DFT results

formula  system  method  remark  relative energy vs. the polar state [meV per 8-atom cell]
1L-NbOI$_{2}$ (NbOI$_{2}$-type)  ε$_{biaxial}$ = +1%, nonpolar geometry using the polar state's lattice vectors  LDA  not checked against measurements  1.9
1L-TiOF$_{2}$ in the NbOI$_{2}$-type phase  antipolar, every other row of unit cells flipped, at the polar lattice constant  r2SCAN+rVV10  not checked against measurements; the polar form is unstable  -20.70